Calculated properties

Q: What does HSE06@PBE give for a two-dimensional structure of ZnBi$_{2}$Te$_{4}$ (biaxial in-plane strain ε = +1.2%)?
A: The valence band maximum below the vacuum level is 5.30 eV.

Task: estimate the HSE06@PBE result for a two-dimensional structure of ordered SnS$_{0.5}$Se$_{0.5}$.
Answer: valence band maximum below the vacuum level 4.56 eV

Q: What does HSE06 give for a two-dimensional structure of HfSnSSe$_{3}$ (biaxial in-plane strain ε = +3%) (remark: doubtful)?
A: The valence band maximum below the vacuum level is 6.53 eV.

Task: estimate the rSCAN result for a two-dimensional structure of WPCl (biaxial in-plane strain ε = +2%) (remark: doubtful).
Answer: valence band maximum below the vacuum level 6.45 eV

Task: estimate the HSE06@PBE result for a sheet of AlCl3 (+2% biaxial strain in its plane).
Answer: valence band maximum below the vacuum level 9.00 eV

Q: What does HSE06@PBE give for a two-dimensional structure of SnPtSe$_{4}$?
A: The valence band maximum below the vacuum level is 5.94 eV.

Q: What does r2SCAN+D3(BJ) give for a two-dimensional structure of ThTe$_{2}$I$_{2}$?
A: The valence band maximum below the vacuum level is 5.73 eV.

Task: estimate the HSE06@PBE result for a two-dimensional structure of ordered WSe$_{1.5}$S$_{0.5}$.
Answer: valence band maximum below the vacuum level 5.37 eV

Q: What does PBE0 give for a sheet of GeBiInTe4 (+0.5% biaxial strain in its plane) (remark: doubtful)?
A: The valence band maximum below the vacuum level is 5.61 eV.

Task: estimate the TPSS result for a sheet of BiSbTe3 (+1.5% uniaxial strain in its plane, at right angles to a shortest lattice vector).
Answer: valence band maximum below the vacuum level 5.18 eV

Q: What does LAK give for a sheet of WTe2 (+0.8% biaxial strain in its plane)?
A: The valence band maximum below the vacuum level is 4.75 eV.

Task: estimate the LDA result for a two-dimensional structure of ordered W$_{0.5}$Mo$_{0.5}$S$_{2}$.
Answer: valence band maximum below the vacuum level 6.06 eV